DFT results

We ran PET-OMat-S+D3(BJ) (machine-learned potential) on BaMg2Sb2 (space group C2/c) and found that its ΔE (vs. I4/mmm phase) is 57.63 meV atom⁻¹.

We ran GGA-PBEsol on zinc-blende magnesium telluride (-1% uniaxial strain along [110]) and found that its lowest zone-centre optic mode frequency (negative when imaginary) is 238.8 cm-1, its lattice thermal conductivity at room temperature, averaged over x, y and z is 10.68 W m-1 K-1 and its direction-averaged lattice contribution to the thermal conductivity at room temperature with every element isotopically pure is 11.02 W m-1 K-1.

When krypton (Kr) (space group P6₃/mmc) (at 2 GPa) is calculated with LDA (remark: without LO-TO splitting), the highest-frequency Γ mode without LO–TO splitting is 102 cm-1.

When Si₆CSn₃Ge₂ (space group C2) is calculated with PET-OMAD-S (machine-learned potential), the transverse sound velocity v_t of the polycrystalline aggregate is 2.938 km/s and the Debye characteristic temperature from elastic data is 351.6 K.

We ran TM on V₂Ir₃Si (space group P4/mmm) and found that its density of states within about 0.2 eV of the Fermi energy is 0.642 states/eV per atom.

We ran GGA-PBEsol on TaW₂N₃ (space group R32) and found that its formation enthalpy is -0.66 eV atom⁻¹.

When PdSn (space group P63/mmc) is calculated with SOGGA (remark: without LO-TO splitting), the highest-frequency Γ mode without LO–TO splitting is 229 cm-1.

We ran HSE on HfNi₂Si₂ (space group I4/mmm) and found that its density of states within about 0.2 eV of the Fermi energy is 0.339 states/eV per atom.